## trigonal NaP2S6Sc (P-31c)
r2SCAN meta-GGA results
density: 2.31 g/cm³
energy above competing phases: 17 meV/atom
cohesive energy: 3.97 eV/atom

## cubic ZnPo (zinc polonide) (F-43m)
r2SCAN meta-GGA results
density: 7.20 g/cm³
energy above competing phases: -308 meV/atom
cohesive energy: 2.14 eV/atom
expt.: density 7.2 g/cm³ (sphalerite)